Y2SiMoO8 in I-4 | HSE06 | lattice constant a: 5.022 Å | lattice constant c: 10.99 Å | density: 5.152 g/cm³ | mean distance to the nearest neighbour: 1.813 Å
CoCdCsH6 in No. 149, at p = 6 GPa | HSE06 | lattice constant a: 4.617 Å | lattice constant c: 5.874 Å | density: 4.751 g/cm³ | mean distance to the nearest neighbour: 1.696 Å | shortest distance from H to its first shell of neighbours: 1.518 Å | longest distance from H to its first shell of neighbours: 1.518 Å
ZnPd6Ta in No. 123, at p = 6 GPa | PBEsol | volume: 14.2 Å³/atom
Al4Fe5V in No. 123 | LDA (remark: without LO-TO splitting) | top optical phonon: 398 cm-1